hybrid DFT (HSE06) predicts that Al3GaS2Te4 (space group P1) (remark: doubtful: it includes the strain energy of another functional's geometry) has an energy of mixing ΔE_mix (reference states: Ga2STe2 and Al2STe2, both in space group Imm2) of 1.068 meV/atom. hybrid DFT (HSE06) gives AlGa3S2Te4 (space group P1) (remark: doubtful: it includes the strain energy of another functional's geometry) an energy of mixing ΔE_mix (reference states: Ga2STe2 and Al2STe2, both in space group Imm2) of 1.054 meV/atom.